Ta2N (space group P-31m), Br trapped at a vacancy of Ta by r2SCAN+rVV10 on rescaled r2SCAN geometries (remark: not checked against measurements; the lowest interstitial has a host atom off its site, which may take a high barrier to reach; in the undisturbed crystal it would dissolve less, bind to vacancies more strongly and perhaps move faster; the small cell strains the interstitial, raising its energy) -> base-10 logarithm of the number of vacancies per host atom needed to bind half of the bromine atoms at 100 °C -80.7, base-10 logarithm of the number of vacancies per host atom needed to bind half of the bromine atoms at 400 °C -44.8, base-10 logarithm of the number of vacancies per host atom needed to bind half of the bromine atoms at 800 °C -28.2
Ni2Si (space group Pnma), Br trapped at a vacancy of Ni, the lowest of the inequivalent Ni sites by DFT (r2SCAN) (remark: not checked against measurements; the whole cell distorts with the interstitial, so it may depend much on the cell's size; the small cell strains the interstitial, raising its energy; includes the vacancy's move to another kind of site) -> base-10 logarithm of the number of vacancies per host atom needed to bind half of the bromine atoms at 100 °C -40.3, base-10 logarithm of the number of vacancies per host atom needed to bind half of the bromine atoms at 400 °C -22.3, base-10 logarithm of the number of vacancies per host atom needed to bind half of the bromine atoms at 800 °C -13.9
cobalt aluminide (space group Pm-3m, #221), one Br atom captured by the Al monovacancy by RPBE on rescaled r2SCAN geometries (remark: not checked against measurements; run without spin, though r2SCAN would give the crystal moments; the small cell strains the interstitial, raising its energy) -> base-10 logarithm of the number of vacancies per host atom needed to bind half of the bromine atoms at 100 °C -92.0, base-10 logarithm of the number of vacancies per host atom needed to bind half of the bromine atoms at 400 °C -51.3, base-10 logarithm of the number of vacancies per host atom needed to bind half of the bromine atoms at 800 °C -32.4